{"compound": "Zn5S3Se2", "space_group": "R3m", "method": "r2SCAN meta-GGA", "atomic volume [A^3/atom]": 21}